Compound; Case; Functional; Remark; Result
polar Pca2₁ ZrO2 containing Sr on 6.25% of cation sites together with compensating O-site vacancies on 3.12% of O sites; film orientation (001), biaxial strain -2%, alloy model: one Zr30Sr2O62 SQS, domain state: single, tensor axes: 1 = long axis, 3 = P direction from the fluorite reference; DFT (LDA); "not checked against measurements; functionals disagree widely"; piezoelectric tensor element e33 -1.44 C/m²
Li-B co-doped wurtzite ZnO with 8.33% Li and 8.33% B on the cation sites; zero stress, one Zn40Li4B4O48 special quasirandom structure (SQS), single-domain; DFT (LDA); not checked against measurements; "piezoelectric tensor element e33 1.45 C/m²; piezoelectric tensor element e31 -0.42 C/m²; piezoelectric tensor element e15 -0.44 C/m²; substrate-clamped piezoelectric coefficient (e31,f) -1.08 C/m²"
wurtzite AlN in which Hf replaces 8.33% of the cations and C replaces 8.33% of the anions; zero stress, one Al44Hf4C4N44 special quasirandom structure (SQS), single-domain; DFT (LDA); not checked against measurements; "piezoelectric tensor element e33 2.30 C/m²; piezoelectric tensor element e31 -0.77 C/m²; piezoelectric tensor element e15 -0.28 C/m²; substrate-clamped piezoelectric coefficient (e31,f) -1.57 C/m²"
cation–anion codoped Pca2₁ ZrO2 (Ta on 6.25% of cation sites, N on 3.12% of anion sites); mechanically free, single Zr30Ta2O62N2 SQS, monodomain, long axis as 1, polarization as 3, sign of P taken from the fluorite reference; DFT-r2SCAN; not checked against measurements; "piezoelectric tensor element e33 -1.50 C/m²; piezoelectric tensor element e31 -2.31 C/m²; piezoelectric tensor element e32 -2.05 C/m²; piezoelectric tensor element e15 -0.39 C/m²; piezoelectric tensor element e24 0.79 C/m²"
polar Pca2₁ ZrO2 containing B on 12.5% of cation sites together with compensating O-site vacancies on 3.12% of O sites; mechanically free, single Zr28B4O62 SQS, monodomain, long axis as 1, polarization as 3, sign of P taken from the fluorite reference; DFT (LDA); "not checked against measurements; the polar phase is strongly distorted"; "piezoelectric tensor element e33 -0.70 C/m²; piezoelectric tensor element e31 -0.29 C/m²; piezoelectric tensor element e32 -0.43 C/m²; piezoelectric tensor element e15 -0.04 C/m²; piezoelectric tensor element e24 0.53 C/m²"
Zn-Ta co-doped wurtzite GaN with 8.33% Zn and 4.17% Ta on the cation sites; zero stress, one Ga42Zn4Ta2N48 special quasirandom structure (SQS), single-domain; r2SCAN+rVV10; not checked against measurements; "piezoelectric tensor element e33 0.86 C/m²; piezoelectric tensor element e31 -0.42 C/m²; piezoelectric tensor element e15 -0.29 C/m²; substrate-clamped piezoelectric coefficient (e31,f) -0.66 C/m²"
polar orthorhombic (Pca21) ZrO2 with Lu on 6.25% of the cation sites and compensating vacancies on 1.56% of the O sites; (001) film at 0% biaxial strain, one quasi-random Zr30Lu2O63 cell, single domain, axis 1 the long one and 3 along the polarization as counted from fluorite; DFT (LDA); not checked against measurements; "piezoelectric tensor element e33 -1.56 C/m²; piezoelectric tensor element e31 -0.78 C/m²; piezoelectric tensor element e32 -1.55 C/m²; piezoelectric tensor element e15 -0.10 C/m²; piezoelectric tensor element e24 0.77 C/m²"
ZrO2:(Gd,Nb) in the polar Pca2₁ phase, on 3.12% and 3.12% of cation sites respectively; mechanically free, single Zr30GdNbO64 SQS, monodomain, long axis as 1, polarization as 3, sign of P taken from the fluorite reference; r2SCAN+rVV10; not checked against measurements; "piezoelectric tensor element e33 -1.74 C/m²; piezoelectric tensor element e31 -1.87 C/m²; piezoelectric tensor element e32 -1.97 C/m²; piezoelectric tensor element e15 -0.27 C/m²; piezoelectric tensor element e24 0.77 C/m²"
polar orthorhombic (Pca21) HfO2 with Sr on 3.12% of the cation sites and compensating vacancies on 1.56% of the O sites; (001) film at -2% biaxial strain, one quasi-random Hf31SrO63 cell, single domain, axis 1 the long one and 3 along the polarization as counted from fluorite; r2SCAN+rVV10; not checked against measurements; "piezoelectric tensor element e33 -0.89 C/m²; piezoelectric tensor element e31 -0.83 C/m²; piezoelectric tensor element e32 -1.60 C/m²; piezoelectric tensor element e15 -0.05 C/m²; piezoelectric tensor element e24 0.68 C/m²"
Ca-Zr co-doped wurtzite GaN with 8.33% Ca and 8.33% Zr on the cation sites; (0001) film, 0% biaxial strain, one Ga40Ca4Zr4N48 SQS, single-domain; DFT (LDA); not checked against measurements; "piezoelectric tensor element e33 1.20 C/m²; piezoelectric tensor element e31 -0.51 C/m²; piezoelectric tensor element e15 -0.35 C/m²; substrate-clamped piezoelectric coefficient (e31,f) -0.97 C/m²"
polar Pca2₁ Hf0.5Zr0.5O2 containing Sr on 6.25% of cation sites together with compensating O-site vacancies on 3.12% of O sites; film orientation (001), biaxial strain -2%, alloy model: one Hf15Zr15Sr2O62 SQS, domain state: single, tensor axes: 1 = long axis, 3 = P direction from the fluorite reference; DFT-PBEsol; "not checked against measurements; functionals disagree widely"; piezoelectric tensor element e33 -0.93 C/m²
wurtzite Al0.75Sc0.25N with 16.7% Ga on the cation sublattice; (0001) film, +2% biaxial strain, one Al28Sc12Ga8N48 SQS, single-domain; DFT-PBEsol; not checked against measurements; "piezoelectric tensor element e33 2.75 C/m²; piezoelectric tensor element e31 -0.62 C/m²; piezoelectric tensor element e15 -0.17 C/m²; substrate-clamped piezoelectric coefficient (e31,f) -2.34 C/m²"
Pca2₁ HfO2 with 6.25% Si on the cation sites; film orientation (111), biaxial strain 0%, alloy model: one Hf30Si2O64 SQS, domain state: single, tensor axes: 1 = long axis, 3 = P direction from the fluorite reference; DFT-PBEsol; not checked against measurements; "piezoelectric tensor element e33 -1.92 C/m²; piezoelectric tensor element e31 -2.49 C/m²; piezoelectric tensor element e32 -1.59 C/m²; piezoelectric tensor element e15 -0.61 C/m²; piezoelectric tensor element e24 0.83 C/m²"
Hf0.5Zr0.5O2:(Ca,Nb) in the polar Pca2₁ phase, on 6.25% and 12.5% of cation sites respectively; mechanically free, single Hf13Zr13Nb4Ca2O64 SQS, monodomain, long axis as 1, polarization as 3, sign of P taken from the fluorite reference; DFT (LDA); not checked against measurements; "piezoelectric tensor element e33 -1.78 C/m²; piezoelectric tensor element e31 -1.38 C/m²; piezoelectric tensor element e32 -1.62 C/m²; piezoelectric tensor element e15 -0.11 C/m²; piezoelectric tensor element e24 0.88 C/m²"
cation–anion codoped Pca2₁ ZrO2 (Nb on 3.12% of cation sites, N on 1.56% of anion sites); mechanically free, single Zr31NbO63N SQS, monodomain, long axis as 1, polarization as 3, sign of P taken from the fluorite reference; DFT (LDA); not checked against measurements; "piezoelectric tensor element e33 -1.73 C/m²; piezoelectric tensor element e31 -1.32 C/m²; piezoelectric tensor element e32 -1.78 C/m²; piezoelectric tensor element e15 -0.22 C/m²; piezoelectric tensor element e24 0.81 C/m²"
Be-Sn co-doped wurtzite AlN with 16.7% Be and 16.7% Sn on the cation sites; zero stress, one Al32Be8Sn8N48 special quasirandom structure (SQS), single-domain; DFT (LDA); not checked against measurements; "piezoelectric tensor element e33 1.56 C/m²; piezoelectric tensor element e31 -0.64 C/m²; piezoelectric tensor element e15 -0.35 C/m²; substrate-clamped piezoelectric coefficient (e31,f) -1.14 C/m²"
polar Pca2₁ HfO2 containing In on 18.8% of cation sites together with compensating O-site vacancies on 4.69% of O sites; mechanically free, single Hf26In6O61 SQS, monodomain, long axis as 1, polarization as 3, sign of P taken from the fluorite reference; DFT-HSE06; "not checked against measurements; the polar phase is strongly distorted; functionals disagree widely"; piezoelectric tensor element e33 0.09 C/m²
wurtzite Al0.75Sc0.25N with Y on 12.5% of the cation sites; stress-free, one quasi-random Al30Sc12Y6N48 cell, single domain; r2SCAN+rVV10; not checked against measurements; "piezoelectric tensor element e33 2.57 C/m²; piezoelectric tensor element e31 -0.77 C/m²; piezoelectric tensor element e15 -0.29 C/m²; substrate-clamped piezoelectric coefficient (e31,f) -2.38 C/m²"
wurtzite GaN with Ca on 25% of the cation sites and Ti on 25% of the cation sites; stress-free, one quasi-random Ga24Ca12Ti12N48 cell, single domain; DFT-r2SCAN; not checked against measurements; "piezoelectric tensor element e33 1.42 C/m²; piezoelectric tensor element e31 -0.44 C/m²; piezoelectric tensor element e15 -0.24 C/m²; substrate-clamped piezoelectric coefficient (e31,f) -1.24 C/m²"
orthorhombic Pca2_1 Hf0.5Zr0.5O2 with Gd and Ga on 6.25% and 6.25% of the cation sites and compensating V_O on 3.12% of the O sites; mechanically free, single Hf14Zr14Gd2Ga2O62 SQS, monodomain, long axis as 1, polarization as 3, sign of P taken from the fluorite reference; DFT-PBEsol; not checked against measurements; "piezoelectric tensor element e33 -1.38 C/m²; piezoelectric tensor element e31 -0.84 C/m²; piezoelectric tensor element e32 -1.22 C/m²; piezoelectric tensor element e15 -0.01 C/m²; piezoelectric tensor element e24 0.69 C/m²"
wurtzite Al0.75Sc0.25N with 12.5% B on the cation sublattice; zero stress, one Al30Sc12B6N48 special quasirandom structure (SQS), single-domain; DFT (LDA); not checked against measurements; "piezoelectric tensor element e33 3.16 C/m²; piezoelectric tensor element e31 -0.67 C/m²; piezoelectric tensor element e15 -0.22 C/m²; substrate-clamped piezoelectric coefficient (e31,f) -2.65 C/m²"
wurtzite AlN with 8.33% B on the cation sublattice; (0001) film, +1% biaxial strain, one Al44B4N48 SQS, single-domain; DFT (LDA); not checked against measurements; "piezoelectric tensor element e33 1.81 C/m²; piezoelectric tensor element e31 -0.58 C/m²; piezoelectric tensor element e15 -0.23 C/m²; substrate-clamped piezoelectric coefficient (e31,f) -1.17 C/m²"
Pca2₁ Hf0.25Zr0.75O2 with 3.12% Ce on the cation sites; mechanically free, single Zr24Hf7CeO64 SQS, monodomain, long axis as 1, polarization as 3, sign of P taken from the fluorite reference; DFT-r2SCAN; not checked against measurements; "piezoelectric tensor element e33 -1.50 C/m²; piezoelectric tensor element e31 -1.91 C/m²; piezoelectric tensor element e32 -1.81 C/m²; piezoelectric tensor element e15 -0.28 C/m²; piezoelectric tensor element e24 0.70 C/m²"
cerium-doped wurtzite Zn0.67Mg0.33O (2.08% of the cation sites) with 2.08% compensating cation vacancies; zero stress, one Zn30Mg16CeO48 special quasirandom structure (SQS), single-domain; DFT-PBEsol; not checked against measurements; "piezoelectric tensor element e33 1.45 C/m²; piezoelectric tensor element e31 -0.50 C/m²; piezoelectric tensor element e15 -0.38 C/m²; substrate-clamped piezoelectric coefficient (e31,f) -1.23 C/m²"